According to DFT-HSE06, the (010) surface of HfPdSi2 (Pmc21) (20.9 Å film) has a calculated bandgap energy of 0.00 eV. At the DFT-PBEsol level, a Mg_In center in ordered Ag3In0.5Al0.5 (R-3) (1 of 4 replaced) (remark: doubtful) shows an energy of substitution of -0.37 eV. At the DFT-PBEsol level, a Te_Bi center in InBi (P4/nmm) (1 of 16 replaced) shows a cell length a of 4.929 angstrom, a c lattice constant of 4.831 angstrom, an average nearest-neighbor distance at the 4-coordinate dopant site of 3.043 angstrom and a per-atom volume change ΔV/V_0 of 0.258 %. According to mTASK, a neutral In_Ga center in ordered Sc0.5In0.25Ga0.25N (R3m) (32 atoms per supercell) has a calculated maximum bandgap in the neighbourhood of the Fermi energy of 1.955 eV and a calculated highest occupied to lowest unoccupied eigenvalue gap of 1.955 eV. According to DFT-PBEsol, a P_Ge center (next to 2 Ge and 2 Sn) in ordered Sn1.5Ge2.5C (Imm2) (1 of 25 replaced) has an average DOS within approximately ±0.4 eV of the Fermi level of 0.226 states/eV per atom. At the DFT-PBEsol level, Co6Mg3Al2Si (Immm) shows an E_form of -0.26 eV per atom. At the DFT-PBEsol level, PdNi2Zn3 (P4/mmm) shows a bulk modulus K of 171 GPa. At the DFT (LDA) level, a Ge_Ga center in K2LiGaF6 (Fm-3m) (1 of 4 replaced) shows a net magnetic moment of the simulation cell (spin only) of 1 μ_B and a max. atomic spin moment m_s of 0.356 μ_B.